{"compound": "luzonite Ga3AlAs4", "space_group": "P-43m", "system": "Ca on Ga's site, an ordered alloy", "method": "r2SCAN meta-GGA", "nearest-neighbour Ca–As distance, charge state 0 [Å]": 2.76, "off-center displacement of Ca (charge state 0) [Å]": 0.43, "nearest-neighbour Ca–As distance, charge state -1 [Å]": 2.74, "off-center displacement of Ca (charge state -1) [Å]": 0.05}